First-principles data

Task: estimate the DFT-HSE06 result for manganese substituting for hafnium in monoclinic HfO2 (P21/c, No. 14) (charge 0, spin 3/2, about C1 symmetry, nucleus: O with 1 Mn at 1.93 Å and 2 Hf at 2.14 to 2.19 Å, 1.93 Å from the atom with the most spin).
Answer: isotropic ¹⁷O hyperfine constant A_iso 2.35 MHz, anisotropic part b of the ¹⁷O hyperfine interaction (A∥ = a_iso + 2b) 4.95 MHz, electric quadrupole interaction constant eQV_zz/h of O-17 -5.84 MHz, EFG asymmetry parameter η 0.29, site spin magnetisation (Voronoi-cell integration) -0.021 electrons and site-projected net spin of s character (PAW sphere) -0.001 electrons

Q: What does LAK on r2SCAN geometries give for an O atom (bonded to 2 Ga and 2 Zn at 1.88 to 2.08 Å) in amorphous InGaZnO4 (defect-free, melt-quenched sample 4) (remark: such values missed their lab check; a learned potential made the glass)?
A: The ¹⁷O quadrupole coupling C_Q (eQV_zz/h) is 2.11 MHz.

Task: estimate the HSE06-D3(BJ)//r2SCAN+rVV10 result for the reaction O-H* + HfCl4 → O-HfCl3* + HCl at a full inhibitor layer of (dimethylamino)trimethylsilane (bound by SiMe3(NMe2) + H* → SiC3H9* + C2H7N; 2.8 per nm²) on OH-terminated amorphous SiO2 (4.1 OH nm⁻²) (in-plane cell area 1.45 nm²) (remark: not checked against measurements; one patch of a glass that a learned potential made; the slab has a lower form).
Answer: ΔE_TS (vs. separated reactants) 0.76 eV, ΔE‡ (from the adsorbed state) 1.43 eV, inhibitor-induced shift in transition-state energy (inhibited minus uninhibited surface, each at its best site) 1.49 eV, adsorbed-product state energy with respect to the isolated reactants 0.03 eV and overall energy change of reaction from isolated reactants to isolated products 0.31 eV

Q: What does harmonic transition-state theory on RPBE//rev-vdW-DF2 give for the reaction Ru(C2H5)Cp(CO)2* → Ru(C2H5)(CO)2* + (Cp)* on Ru(0001) (remark: DFT didn't follow the whole path)?
A: The decadic logarithm of the forward rate coefficient in s⁻¹ at 200 °C is 6.8, the decadic logarithm of the forward rate coefficient in s⁻¹ at 300 °C is 7.9, the decadic logarithm of the forward rate coefficient in s⁻¹ at 400 °C is 8.7, the log₁₀(k_−1/s⁻¹), reverse step, per site with θ = 1 for each reacting adsorbate, T = 300 °C is -5.8 and the log10 of the probability of reaction per surface impingement from the gas at 300 °C is -8.7.

Task: estimate the optB88-vdW//rev-vdW-DF2 result for CHCHCHCHCH(ads) → CHCHCHCCH(ads) + H(ads) on NiSi(010) (Ni/Si termination, b < a < c) (remark: not checked against measurements; the surface itself rearranges).
Answer: surface reaction energy ΔE, each adsorbate in its own cell 0.11 eV

Task: estimate the r2SCAN+rVV10 result for SiH4 adsorption on TiN(111) carrying a complete O overlayer in the positions of the next N plane (intact molecule, surface coverage 1.08 nm^-2) (remark: not checked against measurements; an idealized termination).
Answer: adsorbate binding energy E_b (more negative = stronger binding) -0.21 eV

Q: What does r2SCAN on HSE06 geometries give for Ge on Si's site in Si2N2O (Cmc21) (charge -1, spin 1/2, about C1 symmetry, nucleus: O with 1 Si at 1.61 Å and 1 Ge at 1.89 Å, 1.89 Å from the atom with the most spin) (remark: this charge is never the stable one)?
A: The electric quadrupole interaction constant eQV_zz/h of O-17 is 3.74 MHz and the site spin magnetisation (Voronoi-cell integration) is 0.189 electrons.

Task: estimate the detailed balance with unit sticking on optB88-vdW//rev-vdW-DF2 result for CH2CHCCH adsorbed on Mo(321) (remark: the same calculation in rev-vdW-DF2 missed its lab check on binding energies).
Answer: base-10 logarithm of the desorption rate constant in s⁻¹ at 200 °C -31.3, base-10 logarithm of the desorption rate constant in s⁻¹ at 300 °C -22.5 and base-10 logarithm of the desorption rate constant in s⁻¹ at 400 °C -16.3

Q: What does HSE06 on r2SCAN+rVV10 geometries give for a free-standing (011) slab of polar orthorhombic (Pca21) Hf0.5Zr0.5O2 with 8 cation layers (polar axis c, Hf and Zr in alternate planes, at -1.5% biaxial strain, with 1 × (OH⁻ added on the positive face and H⁺ added on the negative face) per 36 Å² cell) (remark: not checked against measurements; rough, as the bare film leaves this phase)?
A: The ΔE per surface charge pair added by H2O uptake, vs. the bare slab (negative if favorable) is -0.632 eV.

Q: What does r2SCAN+rVV10//rev-vdW-DF2 give for CHNH2(ads) → CHNH(ads) + H(ads) on Si-terminated RhSi(011) (MnP type, axes b < a < c) (remark: the same calculation in rev-vdW-DF2 missed its lab check; the barrier may be too low, as DFT didn't follow the whole path)?
A: The energy barrier for the surface reaction from the adsorbed initial state is 0.80 eV.

Task: estimate the transition-state theory on r2SCAN+rVV10 result for the reaction Ru(tmm)(CO)3 → Ru(tmm)(CO)2* + CO (Ru(tmm)(CO)3 = tricarbonyl(trimethylenemethane)ruthenium) on OH-terminated amorphous Ta2O5 (4.7 OH nm⁻²) (1.27 nm² supercell, gas pressure 10 Pa) (remark: not checked against measurements; one patch of a glass that a learned potential made; the slab has a lower form).
Answer: Arrhenius activation energy for desorption of the gaseous product at 250 °C 0.18 eV, log₁₀ of the Arrhenius prefactor for desorption of the gaseous reaction product, in s⁻¹, at 250 °C 14.3 and log10 of the desorption rate constant of the gaseous product in s⁻¹ at 250 °C 12.6

Q: What does r2SCAN+rVV10 give for CF adsorbed on amorphous Al2O3 with 7.2 OH per nm² (coverage 0.90 per nm², intact) (remark: one small patch, and a learned potential made the glass; the surface is metastable, as it has a lower form; at best metastable, as a reacted form is lower in r2SCAN+rVV10; a bond of the surface opens)?
A: The minimum C-Al distance between adsorbate C and surface Al is 1.93 Å, the minimum C-O distance between adsorbate C and surface O is 1.34 Å and the largest Δd(C-F) on adsorption is 0.106 Å.